Computed values

compound  symmetry  system  theory  calculated band gap [eV]
CoMn2NbO6  P1  -  PBEsol+DMFT  1.93
AgInCdSiSe4  I-4, #82  -  HSE06  1.04
Fe3B2  P4/mbm, #127  at 6 GPa  LDA  0.00
Sc6RuSe2  P-62m, #189  -  HSE06  0.00
Ni2AuSn  Ama2, #40  at 4 GPa  r²SCAN+SOC  0.00
ordered Sr0.25Ca1.75Ni  P1, #1  -  HSE06  0.00
ordered Mg0.25Cd0.25Zn0.25Hg0.25Te  Pmm2, #25  +2% uniaxial strain along [010]  HSE12s  1.50
CoNb  Pm-3m, #221  -  HSE06  0.00